Si6C5Ge [Cm], S substituting for C (site 3 of 5), 1 in 15; DFT (PBE); substitution energy 1.17 eV
Al3Sb2P [Cmc21], (110) surface plane, t_film = 12.5 Å; DFT (PBE); ionization energy 5.14 eV